r2SCAN molecular dynamics run on Si₀.₅Ge₀.₅ (100) (2×1) dimer-reconstructed surface, one H per dimer atom, with 13.1 extra O/nm², recoil ejection of SiO from the surface, single trajectory, E_recoil = 22.4 eV, whole-group kick of SiO (shared ligands counted) outward along the normal, 3 Si-O + 1 O-Si anchoring bonds, Si depth 4.83 Å below the highest atom, 1.22 nm² cell at 0 K finished: magnetic moment within the SiO's atomic spheres (at 5.53 fs) = 0.00 μB, magnetic moment within the SiO's atomic spheres (at 11.58 fs) = 0.00 μB, magnetic moment within the SiO's atomic spheres (at 18.76 fs) = 0.34 μB, magnetic moment within the SiO's atomic spheres (at 28.63 fs) = 0.18 μB, magnetic moment within the SiO's atomic spheres (at 38.99 fs) = 0.05 μB, magnetic moment within the SiO's atomic spheres (at 50.54 fs) = 0.06 μB